Calculated properties

We ran rev-vdW-DF2 on the band of the Si-O stretch of O bonded to B and Si (mixed with the B-O stretch of O bonded to B and Si; the lower in wavenumber of 2 such; one mode per cell) at the reacting site after the step B-O-H* + Hf(NMe2)4 → B-O-Hf(NMe2)3* + HNMe2 (earlier: BCl3 binds at O-H and loses Cl as HCl, then H2O replaces the grafted group's Cl with OH, releasing HCl (twice)) on hydroxylated α-cristobalite SiO2(101) (single silanols, 4.9 OH/nm²) (computational cell 1.6 nm² in area) (remark: not checked against measurements; the product may have lower forms) and found that its integrated IR absorption intensity per cell, polarised along the surface normal is 5.9 km/mol.